formula & symmetry & theory & electronic DOS at the Fermi energy [per eV per atom] \\
\hline
Mn2FeGa & Fm-3m & DFT-r2SCAN & 0.56 \\